DFT results

amorphous InGaZnO4 of low density (4.75 g/cm³), O atom (bonded to 1 In, 1 Ga and 1 Zn; 3.49 Å from the defect) at interstitial H (charge +1; as a hydroxyl; nearest metals Ga at 2.6 Å, In at 2.8 Å, Ga at 2.9 Å, Zn at 3.0 Å and Zn at 3.4 Å) by r2SCAN (remark: not checked against measurements; a learned potential made the glass; without the cell's charged background, about 0.2 eV higher per unit of positive charge; with the core hole its sign may differ) → O 1s binding energy shift without final-state effects, relative to the O average in the defect-free film 0.04 eV, initial-state O 1s core-level shift (CLS) from the same atom's binding energy in the pristine structure 0.20 eV
amorphous-phase Ga2O3, O atom (bonded to 3 Ga; 3.40 Å from the defect) at interstitial H (charge +1; as a hydroxyl; nearest metals Ga at 2.3 Å, Ga at 2.4 Å, Ga at 2.5 Å, Ga at 2.7 Å and Ga at 3.1 Å) by r2SCAN (remark: not checked against measurements; a learned potential made the glass; without the cell's charged background, about 0.2 eV higher per unit of positive charge; with the core hole its sign may differ) → O 1s binding energy shift without final-state effects, relative to the O average in the defect-free film 0.09 eV, initial-state O 1s core-level shift (CLS) from the same atom's binding energy in the pristine structure -0.07 eV
non-crystalline In–Ga–Zn oxide with [In]:[Ga]:[Zn] = 3:1:1, O atom (bonded to 3 In and 1 Ga; 3.84 Å from the defect) at an O vacancy holding one H (charge +1; as H on metal; the missing O was bonded to 2 In and 2 Zn; nearest metals Zn at 2.0 Å, In at 2.1 Å, In at 2.4 Å, Zn at 2.6 Å and Zn at 3.1 Å) by r2SCAN (remark: not checked against measurements; a learned potential made the glass; without the cell's charged background, about 0.2 eV higher per unit of positive charge; with the core hole its sign may differ) → O 1s binding energy shift without final-state effects, relative to the O average in the defect-free film 0.28 eV, initial-state O 1s core-level shift (CLS) from the same atom's binding energy in the pristine structure 0.00 eV
amorphous In-Zn oxide (In:Zn = 1:1), O atom (bonded to 2 In and 2 Zn; 3.06 Å from the defect) at an O vacancy (charge 0; the missing O was bonded to 2 In and 1 Zn; nearest metals Zn at 1.7 Å, In at 1.7 Å, In at 2.1 Å, In at 3.2 Å and In at 3.4 Å) by r2SCAN (remark: not checked against measurements; a learned potential made the glass; with the core hole its sign may differ) → O 1s binding energy shift without final-state effects, relative to the O average in the defect-free film 0.31 eV, initial-state O 1s core-level shift (CLS) from the same atom's binding energy in the pristine structure 0.14 eV
amorphous In-Ga-Zn oxide (In:Ga:Zn = 4:1:1), O atom (bonded to 3 In; 3.96 Å from the defect) at an O vacancy holding one H (charge -1; as H on metal; the missing O was bonded to 4 In; nearest metals In at 1.8 Å, In at 2.0 Å, In at 2.6 Å, In at 2.8 Å and In at 3.4 Å) by r2SCAN (remark: not checked against measurements; a learned potential made the glass; it may ionize in a larger cell; metals trap two of the electrons, and in HSE06 such forms are almost never as stable as charge +1; without the cell's charged background, about 0.2 eV higher per unit of positive charge; with the core hole its sign may differ) → O 1s binding energy shift without final-state effects, relative to the O average in the defect-free film 0.09 eV, initial-state O 1s core-level shift (CLS) from the same atom's binding energy in the pristine structure 0.29 eV
amorphous In-Ga-Zn oxide (In:Ga:Zn = 1:1:2), O atom (bonded to 3 In and 1 Zn; to 2 In and 2 Zn without the defect; 2.97 Å from the defect) at an O vacancy (charge 0; the missing O was bonded to 1 In, 1 Ga and 2 Zn; nearest metals Ga at 1.7 Å, Zn at 1.7 Å, In at 1.8 Å, Zn at 2.3 Å and In at 3.4 Å) by r2SCAN (remark: not checked against measurements; a learned potential made the glass; with the core hole its sign may differ) → O 1s binding energy shift without final-state effects, relative to the O average in the defect-free film -0.43 eV, initial-state O 1s core-level shift (CLS) from the same atom's binding energy in the pristine structure 0.22 eV
non-crystalline In–Ga–Zn oxide with [In]:[Ga]:[Zn] = 1:2:1, O atom (bonded to 3 Ga; 3.48 Å from the defect) at interstitial H (charge -1; as H on metal; nearest metals Ga at 1.7 Å, Zn at 1.7 Å, Ga at 2.5 Å, Zn at 2.7 Å and Ga at 3.0 Å) by r2SCAN (remark: not checked against measurements; a learned potential made the glass; usually not the lowest form at this charge; includes a lasting rearrangement of the glass; without the cell's charged background, about 0.2 eV higher per unit of positive charge; with the core hole its sign may differ) → O 1s binding energy shift without final-state effects, relative to the O average in the defect-free film -0.06 eV, initial-state O 1s core-level shift (CLS) from the same atom's binding energy in the pristine structure 0.07 eV
non-crystalline In–Ga–Zn oxide with [In]:[Ga]:[Zn] = 1:3:2, O atom (bonded to 1 In, 1 Ga and 2 Zn; 2.65 Å from the defect) at interstitial H (charge -1; as H on metal; nearest metals Ga at 1.6 Å, Zn at 2.0 Å, Ga at 2.6 Å, Ga at 2.9 Å and Ga at 3.0 Å) by r2SCAN (remark: not checked against measurements; a learned potential made the glass; usually not the lowest form at this charge; without the cell's charged background, about 0.2 eV higher per unit of positive charge; with the core hole its sign may differ) → O 1s binding energy shift without final-state effects, relative to the O average in the defect-free film -0.21 eV, initial-state O 1s core-level shift (CLS) from the same atom's binding energy in the pristine structure -0.03 eV
amorphous In-Ga-Zn oxide (In:Ga:Zn = 2:1:1), O atom (bonded to 3 In and 1 Ga; 3.42 Å from the defect) at an O vacancy holding one H (charge +1; as H on metal; the missing O was bonded to 2 In and 2 Zn; nearest metals Zn at 2.0 Å, In at 2.2 Å, In at 2.2 Å, Zn at 2.5 Å and Zn at 3.5 Å) by r2SCAN (remark: not checked against measurements; a learned potential made the glass; without the cell's charged background, about 0.2 eV higher per unit of positive charge; with the core hole its sign may differ) → O 1s binding energy shift without final-state effects, relative to the O average in the defect-free film 0.56 eV, initial-state O 1s core-level shift (CLS) from the same atom's binding energy in the pristine structure 0.14 eV
amorphous In-Ga-Zn oxide (In:Ga:Zn = 2:1:3), O atom (bonded to 1 In and 3 Zn; 2.92 Å from the defect) at an O vacancy holding two H (charge +2; as one H on metal and a hydroxyl; the missing O was bonded to 1 In and 2 Zn; nearest metals Zn at 1.9 Å, In at 2.2 Å, Zn at 2.4 Å, In at 3.1 Å and Zn at 3.6 Å) by r2SCAN (remark: not checked against measurements; a learned potential made the glass; without the cell's charged background, about 0.2 eV higher per unit of positive charge; with the core hole its sign may differ) → O 1s binding energy shift without final-state effects, relative to the O average in the defect-free film 0.26 eV, initial-state O 1s core-level shift (CLS) from the same atom's binding energy in the pristine structure 0.36 eV
non-crystalline In–Ga–Zn oxide with [In]:[Ga]:[Zn] = 1:1:4, O atom (neighbours Ga at 1.84 Å (which has 3 O), Zn at 1.96 Å (4 O), In at 2.07 Å (6 O); 3.0 Å from the defect) at an O vacancy (charge 0; the missing O was bonded to 1 Ga and 2 Zn; nearest metals Zn at 1.5 Å, Ga at 1.6 Å, Zn at 1.8 Å, Zn at 3.4 Å and In at 3.6 Å) by r2SCAN (remark: not checked against measurements; a learned potential made the glass; with the core hole its sign may differ) → O 1s binding energy shift without final-state effects, relative to the O average in the defect-free film -0.51 eV, initial-state O 1s core-level shift (CLS) from the same atom's binding energy in the pristine structure -0.14 eV
amorphous In-Ga-Zn oxide (In:Ga:Zn = 2:3:1), O atom (bonded to 1 In and 2 Ga; 3.30 Å from the defect) at an O vacancy holding one H (charge -1; as H on metal; the missing O was bonded to 1 In and 2 Ga; nearest metals Ga at 1.6 Å, Ga at 2.2 Å, In at 2.5 Å, Ga at 2.7 Å and Ga at 3.5 Å) by r2SCAN (remark: not checked against measurements; a learned potential made the glass; it may ionize in a larger cell; metals trap two of the electrons, and in HSE06 such forms are almost never as stable as charge +1; without the cell's charged background, about 0.2 eV higher per unit of positive charge; with the core hole its sign may differ) → O 1s binding energy shift without final-state effects, relative to the O average in the defect-free film -0.24 eV, initial-state O 1s core-level shift (CLS) from the same atom's binding energy in the pristine structure -0.31 eV
non-crystalline In–Ga–Zn oxide with [In]:[Ga]:[Zn] = 4:2:3, O atom (neighbours Zn at 2.02 Å (which has 4 O), Zn at 2.04 Å (5 O), In at 2.09 Å (5 O), In at 2.25 Å (6 O); 3.93 Å from the defect) at interstitial H (charge -1; as H on metal; nearest metals In at 1.8 Å, Ga at 2.3 Å, Ga at 2.7 Å, Zn at 2.8 Å and Zn at 3.0 Å) by r2SCAN (remark: not checked against measurements; a learned potential made the glass; usually not the lowest form at this charge; without the cell's charged background, about 0.2 eV higher per unit of positive charge; with the core hole its sign may differ) → O 1s binding energy shift without final-state effects, relative to the O average in the defect-free film -0.21 eV, initial-state O 1s core-level shift (CLS) from the same atom's binding energy in the pristine structure -0.36 eV
amorphous Ga-Zn oxide (Ga:Zn = 1:1), O atom (bonded to 2 Ga and 1 Zn; 3.69 Å from the defect) at interstitial H (charge +1; as a hydroxyl; nearest metals Ga at 2.3 Å, Zn at 2.3 Å, Ga at 2.4 Å, Ga at 2.6 Å and Zn at 2.8 Å) by r2SCAN (remark: not checked against measurements; a learned potential made the glass; without the cell's charged background, about 0.2 eV higher per unit of positive charge; with the core hole its sign may differ) → O 1s binding energy shift without final-state effects, relative to the O average in the defect-free film 0.72 eV, initial-state O 1s core-level shift (CLS) from the same atom's binding energy in the pristine structure 0.38 eV
amorphous-phase In2O3, O atom (bonded to 4 In; 3.13 Å from the defect) (the lower in shift of 2 such) at an O vacancy holding two H (charge 0; as two H on metals; the missing O was bonded to 4 In; nearest metals In at 1.8 Å, In at 2.4 Å, In at 2.5 Å, In at 3.1 Å and In at 3.7 Å) by r2SCAN (remark: not checked against measurements; a learned potential made the glass; with the core hole its sign may differ) → O 1s binding energy shift without final-state effects, relative to the O average in the defect-free film -0.41 eV, initial-state O 1s core-level shift (CLS) from the same atom's binding energy in the pristine structure -0.21 eV
amorphous gallium zinc oxide with an atomic Ga:Zn ratio of 5:1, O atom (bonded to 2 Ga and 1 Zn; 3.04 Å from the defect) at interstitial H (charge +1; as a hydroxyl; nearest metals Ga at 2.4 Å, Ga at 2.6 Å, Ga at 2.6 Å, Ga at 2.8 Å and Ga at 3.4 Å) by r2SCAN (remark: not checked against measurements; a learned potential made the glass; includes a lasting rearrangement of the glass; without the cell's charged background, about 0.2 eV higher per unit of positive charge; with the core hole its sign may differ) → O 1s binding energy shift without final-state effects, relative to the O average in the defect-free film 0.14 eV, initial-state O 1s core-level shift (CLS) from the same atom's binding energy in the pristine structure 0.19 eV
amorphous gallium zinc oxide with an atomic Ga:Zn ratio of 1:2, O atom (neighbours Ga at 1.80 Å (which has 4 O), Zn at 2.02 Å (4 O), Zn at 2.02 Å (5 O)), defect-free, quenched sample 2 by r2SCAN (remark: not checked against measurements; a learned potential made the glass) → O 1s binding energy shift without final-state effects, relative to the O average in the defect-free film -0.04 eV
non-crystalline In–Ga–Zn oxide with [In]:[Ga]:[Zn] = 10:1:1, O atom (bonded to 3 In; 3.16 Å from the defect) at interstitial H (charge -1; as H on metal; nearest metals In at 1.9 Å, In at 2.2 Å, In at 2.5 Å, In at 3.4 Å and In at 3.6 Å) by r2SCAN (remark: not checked against measurements; a learned potential made the glass; usually not the lowest form at this charge; includes a lasting rearrangement of the glass; without the cell's charged background, about 0.2 eV higher per unit of positive charge; with the core hole its sign may differ) → O 1s binding energy shift without final-state effects, relative to the O average in the defect-free film -0.22 eV, initial-state O 1s core-level shift (CLS) from the same atom's binding energy in the pristine structure 0.04 eV
amorphous In-Ga-Zn oxide (In:Ga:Zn = 1:4:1), O atom (bonded to 2 In, 1 Ga and 1 Zn; to 2 In and 1 Ga without the defect; 3.36 Å from the defect) at interstitial H (charge -1; as a hydroxyl; nearest metals Ga at 2.4 Å, Ga at 2.5 Å, In at 2.6 Å, Ga at 2.7 Å and In at 2.9 Å) by r2SCAN (remark: not checked against measurements; a learned potential made the glass; metals trap two of the electrons, and in HSE06 such forms are almost never as stable as charge +1; includes a lasting rearrangement of the glass; without the cell's charged background, about 0.2 eV higher per unit of positive charge; with the core hole its sign may differ) → O 1s binding energy shift without final-state effects, relative to the O average in the defect-free film 0.09 eV, initial-state O 1s core-level shift (CLS) from the same atom's binding energy in the pristine structure -0.03 eV
amorphous indium gallium oxide with an atomic In:Ga ratio of 2:1, O atom (bonded to 3 In; 3.78 Å from the defect) at an O vacancy holding one H (charge +1; as H on metal; the missing O was bonded to 3 In and 1 Ga; nearest metals In at 2.1 Å, Ga at 2.1 Å, In at 2.4 Å, In at 2.6 Å and In at 3.3 Å) by r2SCAN (remark: not checked against measurements; a learned potential made the glass; without the cell's charged background, about 0.2 eV higher per unit of positive charge; with the core hole its sign may differ) → O 1s binding energy shift without final-state effects, relative to the O average in the defect-free film -0.35 eV, initial-state O 1s core-level shift (CLS) from the same atom's binding energy in the pristine structure 0.03 eV
amorphous In-Ga-Zn oxide (In:Ga:Zn = 2:1:2), O atom (bonded to 2 In, 1 Ga and 1 Zn; 3.21 Å from the defect) at interstitial H (charge -1; as H on metal; nearest metals In at 1.9 Å, In at 2.0 Å, Zn at 3.1 Å, Zn at 3.3 Å and Zn at 3.5 Å) by r2SCAN (remark: not checked against measurements; a learned potential made the glass; usually not the lowest form at this charge; includes a lasting rearrangement of the glass; without the cell's charged background, about 0.2 eV higher per unit of positive charge; with the core hole its sign may differ) → O 1s binding energy shift without final-state effects, relative to the O average in the defect-free film 0.09 eV, initial-state O 1s core-level shift (CLS) from the same atom's binding energy in the pristine structure -0.16 eV
amorphous gallium zinc oxide with an atomic Ga:Zn ratio of 1:5, O atom (bonded to 1 Ga and 2 Zn; 2.98 Å from the defect) at interstitial H (charge +1; as a hydroxyl; nearest metals Zn at 2.3 Å, Zn at 2.4 Å, Zn at 2.5 Å, Zn at 2.7 Å and Zn at 3.0 Å) by r2SCAN (remark: not checked against measurements; a learned potential made the glass; without the cell's charged background, about 0.2 eV higher per unit of positive charge; with the core hole its sign may differ) → O 1s binding energy shift without final-state effects, relative to the O average in the defect-free film -0.14 eV, initial-state O 1s core-level shift (CLS) from the same atom's binding energy in the pristine structure 0.08 eV
amorphous gallium zinc oxide with an atomic Ga:Zn ratio of 2:1, O atom (bonded to 1 Ga and 3 Zn; 3.76 Å from the defect) at interstitial H (charge +1; as a hydroxyl; nearest metals Ga at 2.2 Å, Ga at 2.3 Å, Ga at 2.6 Å, Ga at 2.8 Å and Ga at 3.4 Å) by r2SCAN (remark: not checked against measurements; a learned potential made the glass; without the cell's charged background, about 0.2 eV higher per unit of positive charge; with the core hole its sign may differ) → O 1s binding energy shift without final-state effects, relative to the O average in the defect-free film 0.01 eV, initial-state O 1s core-level shift (CLS) from the same atom's binding energy in the pristine structure 0.64 eV
amorphous indium zinc oxide with an atomic In:Zn ratio of 1:3, O atom (bonded to 3 In and 1 Zn; 3.95 Å from the defect) at an O vacancy holding one H (charge +1; as H on metal; the missing O was bonded to 3 In and 1 Zn; nearest metals Zn at 2.0 Å, In at 2.1 Å, In at 2.2 Å, In at 2.7 Å and Zn at 2.8 Å) by r2SCAN (remark: not checked against measurements; a learned potential made the glass; without the cell's charged background, about 0.2 eV higher per unit of positive charge; with the core hole its sign may differ) → O 1s binding energy shift without final-state effects, relative to the O average in the defect-free film 0.06 eV, initial-state O 1s core-level shift (CLS) from the same atom's binding energy in the pristine structure 0.09 eV